We ran MACE-MPA-0 (machine-learned potential) on wurtzite BP and found that its GH is 101.7 GPa, its Young's modulus (Voigt–Reuss–Hill average) is 247.4 GPa, its elastic stiffness constant C11 is 298.4 GPa, its elastic stiffness constant C12 is 93.84 GPa, its elastic stiffness constant C13 is 42.86 GPa and its elastic stiffness constant C33 is 354.8 GPa. When BP (F-43m) is measured, the shear modulus is 136 GPa and the Young's modulus is 324 GPa.